DFT results

Si (Fd-3m), interstitial Si at the Lomer edge dislocation, Burgers vector 1/2⟨110⟩, line along ⟨110⟩, glide plane (001), core structure: 5/7 ring, one defect per 15.4 Å of line / r2SCAN (remark: not checked against measurements; the crystal between the cell's cores is strongly sheared) / 0/-1 charge-state transition energy at the dislocation core, referenced to the bulk valence band edge 0.35 eV / bulk defect level (+2/+1) above E$_v$ 0.42 eV / bulk defect level (+1/0) above E$_v$ 0.47 eV
gallium arsenide (F$\bar{4}$3m), As_Ga substitutional defect at a 30° Shockley partial with Ga core, Burgers vector 1/6⟨112⟩, line along ⟨110⟩, glide plane (111), core structure: glide set, with its core atoms paired along the line, one defect per 16.0 Å of line / r2SCAN (remark: not checked against measurements) / bulk defect level (+2/+1) above E$_v$ 0.22 eV / bulk defect level (+1/0) above E$_v$ 0.61 eV
SiC (P63mc), C vacancy at the C core of the basal 90° Shockley partial, 4H polytype, Burgers vector 1/3⟨1-100⟩, line along ⟨11-20⟩, glide plane (0001), core structure: glide set, with the double-period reconstruction, one defect per 12.3 Å of line / HSE06 on r2SCAN geometries (remark: not checked against measurements) / bulk defect level (+1/0) above E$_v$ 1.73 eV / bulk defect level (0/-1) above E$_v$ 2.73 eV / bulk defect level (-1/-2) above E$_v$ 2.74 eV